Simulation summary

| Formula | Case | Functional | Remark | Energy relative to Ab Ba stacking [meV per unit cell] | Interlayer spacing between the facing atomic planes [Å] |
|---|---|---|---|---|---|
| an antiparallel bilayer of boron phosphide midway between Ab Ba and Ab Cb stacking | sites lettered from the bottom, anions in capitals | optB86b-vdW | not checked against measurements | -19.86 | 3.769 |